First-principles data

Task: estimate the r2SCAN meta-GGA result for ReAl<sub>6</sub> in Cmcm.
Answer: total magnetic moment per atom 0.00 Bohr magnetons per atom

Task: estimate the r2SCAN meta-GGA result for MnIr<sub>2</sub> in I4/mmm.
Answer: G-modulus 164 GPa and tensile modulus 397 GPa

Q: What does r2SCAN meta-GGA give for Sc<sub>6</sub>Os<sub>6</sub>AuGa<sub>16</sub> in Fm-3m?
A: The crystal density is 9.32 g/cc, the energy relative to competing phases is 32 meV per atom, the cohesion energy is 4.69 eV/atom and the DOS(E<sub>F</sub>) is 0.49 per eV per atom.

Q: What does r2SCAN meta-GGA give for WP<sub>12</sub>O<sub>24</sub> in C2/m?
A: The atomic volume is 12.7 Å^3/atom.

Q: What does HSE06 hybrid DFT give for Be<sub>2</sub>AlCN in P6<sub>3</sub>cm?
A: The calculated minimum direct band gap is 4.17 eV.

Task: estimate the r2SCAN+rVV10 result for CsSbO<sub>3</sub> in R-3.
Answer: self-trapped hole (STH) binding energy 1.17 eV and hole polaron level above the VBM 2.77 eV

Q: What does r2SCAN+rVV10 give for the (0001) face of MoHg<sub>7</sub>As<sub>6</sub>P<sub>7</sub> in R3?
A: The specific surface energy is 0.29 J m⁻².

Task: estimate the r2SCAN meta-GGA result for FeCo<sub>5</sub>Ga<sub>4</sub> in P4/mmm.
Answer: atomic volume 11.6 Å^3/atom

Q: What does the study of a defect (r2SCAN, against HSE06's band edges, with one trapped carrier's self-interaction removed) give for substitutional Se on the Br site in KCa<sub>4</sub>P<sub>2</sub>Br<sub>3</sub> in R-3m?
A: The defect formation enthalpy at mid-gap E<sub>F</sub> under the growth conditions most favourable to the defect is 0.09 eV.

Q: What does r2SCAN meta-GGA give for KZr<sub>10</sub>O<sub>2</sub>N<sub>9</sub> in P-3m1 (no spin)?
A: The crystal density is 6.65 g/cc, the cohesion energy is 6.82 eV/atom and the DOS(E<sub>F</sub>) is 0.212 per eV per atom.

Q: What does r2SCAN meta-GGA give for the (001) face of NaHf<sub>2</sub>Ta<sub>2</sub>Al<sub>13</sub>Si in P4/nmm?
A: The specific surface energy is 0.26 J m⁻².

Task: estimate the r2SCAN meta-GGA result for Zr<sub>6</sub>Pb<sub>3</sub>C<sub>4</sub> in R3m (remark: the magnetic order is undecided).
Answer: total magnetic moment per atom 0.04 Bohr magnetons per atom

Q: What does r2SCAN meta-GGA give for Ba8Pd8O23 in P-1?
A: The K<sub>0</sub> is 72 GPa.

Task: estimate the r2SCAN meta-GGA result for triclinic Nd3PbS8Sb4Se4(100) surface in P1.
Answer: r2SCAN E<sub>ads</sub>(H<sub>2</sub>O, molecular) -0.85 eV

Task: estimate the r2SCAN meta-GGA result for Zn<sub>4</sub>O(BO<sub>3</sub>)<sub>2</sub> in F4<sub>1</sub>32.
Answer: crystal density 4.59 g/cc, energy relative to competing phases 126 meV per atom and cohesion energy 4.84 eV/atom

Q: What does r2SCAN+rVV10 give for Ba<sub>3</sub>SrC<sub>6</sub> in Cm?
A: The ΔE<sub>f</sub> is -0.17 eV/atom.

Q: What does r2SCAN meta-GGA give for MoCoGa in F-43m?
A: The total magnetic moment per atom is 0.00 Bohr magnetons per atom.

Task: estimate the r2SCAN meta-GGA result for PtCuZn2 in I4/mmm.
Answer: crystal density 12.07 g/cc, energy relative to competing phases 9 meV per atom, cohesion energy 3.53 eV/atom and DOS(E<sub>F</sub>) 0.32 per eV per atom

Task: estimate the PBEsol against the same mixture relaxed again result for Y<sub>5</sub>Ni<sub>10</sub>Al<sub>2</sub> in Imm2 (compare: mixture).
Answer: formation energy with respect to competing phases (PBEsol) 62 meV per atom

Q: What does r2SCAN meta-GGA give for DyUO<sub>4</sub> in Fd-3m?
A: The atomic volume is 12.7 Å^3/atom.

Q: What does r2SCAN meta-GGA give for ZrTiC in F-43m?
A: The K<sub>0</sub> is 134 GPa.

Q: What does HSEsol give for Pb7Al16CrSe16S16 in P2?
A: The calculated band-gap energy is 2.21 eV.

Q: What does HSEsol give for LiSr2MgZnGaN4 in P21?
A: The total magnetic moment per atom is 0.00 Bohr magnetons per atom.

Q: What does r2SCAN meta-GGA give for the (10-110) face of Hf<sub>5</sub>C<sub>3</sub>N<sub>2</sub> in R-3m?
A: The H adsorption energy (r2SCAN) is -0.11 eV.